At the MS-PBEl level, Hf2ScPdCu2Zn3 in Amm2 shows an average DOS within approximately ±0.4 eV of the Fermi level of 0.698 states/eV per atom.

According to r2SCAN+D3(BJ), a sheet of La2PbI2 in P-3m1 (2 layers) has a CBM depth below vacuum of 4.04 eV.

At the DFT (r2SCAN) level, neutral Pd_Au in PdAuIn4 in P4/mmm (relative to the pure elements, supercell of 24 atoms) shows an energy of formation of -0.54 eV.

At the DFT (r2SCAN) level, MnFe2B in I-4 shows a volume per atom of 10.1 Å^3/atom.

At the vdW-DF3-opt2 level, Pb_Mo (site 2 of 3) in Ti2Mo5 in R-3m (substituted fraction x = 1/20) shows an average DOS within approximately ±0.4 eV of the Fermi level of 0.823 states/eV per atom.

According to DFT-PBEsol, As_Si (site 2 of 3) in MoNi2Si3 in R3m (substituted fraction x = 1/12) has a substitution energy of 0.80 eV.

According to hybrid DFT (HSE06), Ge substituting for As (7-fold site) in CaAs2 in Pnma (1 in 16) has a calculated E_LUMO − E_HOMO of 0.000 eV.

At the DFT (r2SCAN) level, As_S in Th2N2S in P-3m1 (substituted fraction x = 1/6) (remark: doubtful: the moment doesn't fit the electron count, so bands are partly filled on this k-mesh) shows a calculated largest spacing between adjacent energy levels near the Fermi level of 1.706 eV and a calculated E_LUMO − E_HOMO of 0.000 eV.

According to DFT-PBEsol, Rb2IrClBr5 in I4mm has a volume per atom of 29.7 Å^3/atom.

According to hybrid DFT (HSE06), a (100) slab of Zn2ZrF8 in C2/m (9.4 Å thick) has an ionization energy of 9.77 eV.

At the mBEEF level, Ca_Ni in NiO (nickel oxide) in R-3m (substituted fraction x = 1/14) (remark: doubtful: it includes the strain energy of another functional's geometry) shows a substitution energy of -3.31 eV.

At the mBEEF level, a (110) slab of Zn2PAt in I-42d (8.5 Å thick) shows a CBM depth below vacuum of 3.64 eV.

According to MACE-MPA-0+D3(BJ) (machine-learned potential), As substituting for N (next to 2 Al and 2 Ga) in InGaAl2N4 in Amm2 (1 in 32) has a substitution energy of 2.20 eV.

According to vdW-DF-cx, Au2InAl3 in P-4m2 has an average DOS within approximately ±0.4 eV of the Fermi level of 0.283 states/eV per atom.

At the DFT (r2SCAN) level, As substituting for S (site 4 of 4) in Cd4HgS4Se in P1 (1 in 12) shows a substitution energy of 1.96 eV.

According to DFT (r2SCAN), a (11-20) slab of Mo2C (dimolybdenum carbide) in R-3m (10.4 Å thick) has a mean nearest-neighbour distance of 2.070 Å, a height difference between the highest and lowest nuclei in the film of 8.976 Å and a shortest nearest-neighbor distance of 1.987 Å.